HSE06+D3 gives GaTeBr (Pmn21) an atomic volume of 30.7 Å³ per atom.